Simulation summary

RbSnCl₂F [#63]; r2SCAN+rVV10; mass density 3.27 g cm⁻³; energy relative to competing phases 78 meV atom⁻¹; cohesive energy 3.53 eV/atom
AgS [#194]; r²SCAN; mass density 5.25 g cm⁻³; energy relative to competing phases 40 meV atom⁻¹; cohesive energy 2.97 eV/atom; electronic DOS g(E_F) 0.30 per eV per atom
AlTaO4 [Cmmm]; r²SCAN; mass density 7.29 g cm⁻³; energy relative to competing phases 57 meV atom⁻¹; cohesive energy 6.97 eV/atom; vs observed: AlTaO4 (alumotantite, Pbcn): density 7.47 g/cm³
Ba₃BiN [#194]; r2SCAN+rVV10; mass density 6.30 g cm⁻³; energy relative to competing phases -159 meV atom⁻¹; cohesive energy 3.89 eV/atom